Ac2 H4 S1 in R-3m, no. 166, neutral Ac-site vacancy (V<sub>Ac</sub>), 49-atom cell | TASK | net spin moment of the cell: 2.986 μB | largest spin moment on one atom: 0.098 μB